compound, space group, case, functional, result
titanium monosilicide, "Cmmm, No. 65", "neutral Si vacancy, 32-atom cell, Ti-rich", GGA-PBEsol, formation energy 0.92 eV
Ti6PtAu, "Pm-3, No. 200", "substitutional Pd on the Au site, 1 in 4", GGA-PBEsol, substitution energy 0.13 eV
nickel monogermanide, "P4/nmm, No. 129", -, r²SCAN, lattice parameter a 3.292 Å; cell parameter along the c axis 4.781 Å
Y4CoGa3, "Pmm2, No. 25", "neutral Ga vacancy (site 1 of 3), 32-atom cell, from the pure elements", GGA-PBEsol, formation energy 2.09 eV